Computed values

| Crystal | Case | Theory | Remark | Segregation energy from the same sort of site in bulk CoSi₂ (negative if bound) at the most stable site [eV] |
|---|---|---|---|---|
| substitutional Ti on Co sites at the Σ11 (113)[11̄0] STGB in fluorite CoSi₂ | solute concentration per unit boundary area: 1.07 nm⁻² | PBEsol | not checked against measurements | -2.51 |